Computed values

ScMgGe [P-62m, No. 189] was studied in r2SCAN, where its shear modulus equals 54 GPa and its Young's modulus equals 131 GPa. Within r2SCAN, YPt2Al [P63/mmc] is found to have a density of 11.14 g/cm³, a cohesive energy of 6.00 eV/atom and a states at Fermi level of 0.41 per eV per atom. Within r²SCAN+rVV10, Cs4Sb2O5 [Cm, No. 8] is found to have a net magnetic moment of 0.0 μB per atom. Within r2SCAN, MgBe3O4 [Pmn2_1, No. 31] is found to have a formation energy of -2.9 eV per atom.